Simulation summary

- NiPtRh (space group P3m1, no. 156): PBEsol magnetization M 0.53 Bohr magnetons per atom
- MoN4Ru2Ti (space group P-3m1, no. 164): BLYP DOS near E_F (about ±0.2 eV) 0.839 states/eV per atom
- Ca2GeSiSr2 (space group Imma, no. 74), +1.5% biaxial strain parallel to (001): GLLB-SC electron band mass 0.37 m_e
- Ag2CdLa2Zn (space group P-3m1, no. 164): mBEEF DOS near E_F (about ±0.4 eV) 0.700 states/eV per atom
- Au3Mg4Sn (space group R-3m, no. 166): SevenNet-l3i5 (machine-learned potential) lowest q = 0 optical phonon frequency ν_opt (minus sign if imaginary) 22.96 cm⁻¹
- NiPdSiSr (space group P-3m1, no. 164): SCAN (remark: doubtful: it includes the strain energy of another functional's geometry) E − E(R3m) 1.22 meV per atom
- Al5CoNi3Pt (space group I4/mmm, no. 139): r²SCAN V/N 12.3 A^3/atom
- InLa6Pb2 (space group P-62m, no. 189): HSE06 DOS near E_F (about ±0.2 eV) 1.035 states/eV per atom